Computed values

Formula & Symmetry & System & Method & Remark & Result \\
\hline
K2Zn(NH2)4 & P-1 & (110) surface, ending in 2 H over H, from the bulk band edges & HSE & - & ionization potential 4.36 eV \\
C₈H₁₀BaN₂O₇ & C2/c, no. 15 & (111)-oriented surface, terminated by 2 H (out of CH₄O₂), with O, a half layer of H, CH₂O₂ (out of CH₄O₂) and H beneath & r2SCAN+rVV10 & - & surface energy 0.35 J/m² \\
calcium bismuth tantalate & Cmc2₁, no. 36 & calcium vacancy, at the allowed chemical potentials that minimize its formation energy & r2SCAN with HSE06 band edges & - & formation energy with Fermi level at valence band top (charge +2) 2.23 eV; formation energy with Fermi level at valence band top (charge +1) 2.54 eV; formation energy with Fermi level at valence band top (charge -1) 4.00 eV; formation energy with Fermi level at valence band top (charge -2) 4.85 eV \\
CaCrF₆ & R3̄, no. 148 & (011̄2)-oriented surface, F-terminated, with 2 F beneath, from the bulk band edges & r2SCAN+U & - & ionization potential 8.55 eV \\
BaPb & Cmcm, no. 63 & (001)-oriented surface, BaPb-terminated, with BaPb beneath & r²SCAN & - & outer atoms move out from slab middle (Ba) 0.16 Å; outer atoms move out from slab middle (Pb) 0.01 Å \\
GaₓIn₁₋ₓSb (x = 0.622) & F4̄3m, no. 216 & random-alloy phase & r2SCAN+rVV10 & - & energy of formation -0.19 eV per atom \\
NbAs₁₋ₓPₓ (x = 0.5) & I4₁md, no. 109 & random-alloy phase & r²SCAN & - & volume 16.8 Å³ per atom \\
AgBi₃O₂(PO₄)₂ & P1, no. 1 & bismuth-on-silver antisite & r2SCAN with HSE06 band edges & further charges may be stable & zero phonon line (hole capture at charge +1) 2.61 eV; relaxation energy (hole capture at charge +1) 1.28 eV; mean phonon energy (hole capture at charge +1) 42 meV; lower bound on the Huang Rhys factor (hole capture at charge +1) 30.7; classical barrier to nonradiative capture (hole capture at charge +1) 0.34 eV; emission peak if radiative (hole capture at charge +1) 1.33 eV \\
Sc5TiZn6 & Cmmm & (100) surface, ending in Sc5TiZn6 over Sc5TiZn6 & r²SCAN & - & surface energy 1.42 J/m² \\
ilmenite-type CuVO₃ & R3̄, no. 148 & neutral oxygen vacancy, O-rich & r²SCAN & - & defect formation energy 3.86 eV \\
molybdenum ditelluride & P6̄m2, no. 187 & tantalum incorporated on the molybdenum sublattice, 2h position, fractional coordinates 1/3, 2/3, 0.32, in the growth environment where the defect forms most easily & r2SCAN+rVV10 with HSE06 band edges & - & formation energy with Fermi level in mid gap 0.01 eV \\
Ti₅Ge₃ & P6₃/mcm, no. 193 & neutral germanium vacancy, Ge-rich & r²SCAN & - & defect formation energy 3.97 eV \\